DFT results

G₀W₀@r2SCAN predicts that HBO2 [P212121] has a calculated lowest direct G₀W₀ quasiparticle gap including SOC of 10.50 eV and a calculated energy difference between the lowest direct and fundamental quasiparticle gaps (G₀W₀ including spin–orbit coupling) of 0.00 eV.
PBE+U predicts that K3CoF6 (tripotassium hexafluorocobaltate) [Fm-3m] has a magnetization M of 0.00 μB per atom.
DFT (r2SCAN) predicts that GaZnSr [P6_3/mmc] has a magnetization M of 0.00 μB per atom.
Experimentally, PdS (P42/m) has a band gap of 1.6 eV (approximate, n-type). hybrid DFT (HSE06) gives tetragonal palladium(II) sulfide a calculated lowest direct bandgap of 1.06 eV.
r2SCAN+U gives V2Pb4Na2O9 [C2] (remark: the magnetic order is undecided) a maximum local moment m_max of 0.73 μ_B, a net magnetization of 0.08 T and an energy advantage of parallel spin alignment over the best alternative arrangement of 0.0 meV per magnetic atom.
Experimentally, V2O5 (Pmmn) has a formation enthalpy of -373 kcal/mol (298 K). DFT (r2SCAN) predicts that B-vanadia has a formation enthalpy of -2.38 eV/atom.
r2SCAN+rVV10 gives RhTeBr [P2/m] a magnetization M of 0.00 μB per atom.
DFT (r2SCAN) gives SnMgCa [F-43m] a formation enthalpy of -0.56 eV/atom.
DFT (PBE) predicts that FeCr3Hf2 [R-3m] has a bulk modulus of 187 GPa.
hybrid DFT (HSE06) gives ReOF2 [Cc] a calculated lowest direct bandgap of 2.39 eV.
r2SCAN+U+rVV10 gives MnRuBr5 [C2/m] a mass density of 4.92 g/cm3 and an energy above the lowest-energy combination of other phases of 26 meV per atom.
DFT (r2SCAN) predicts that TaRuNa2O6 [P2_1/m] has a calculated lowest direct bandgap of 1.24 eV.